Simulation summary

Formula & Space group & Functional & Remark & Heat of formation [eV per atom] \\
\hline
rhombohedral Pb2Si3C3Sn2 & R3m, no. 160 & TPSS & doubtful: it includes the strain energy of another functional's geometry & 0.28 \\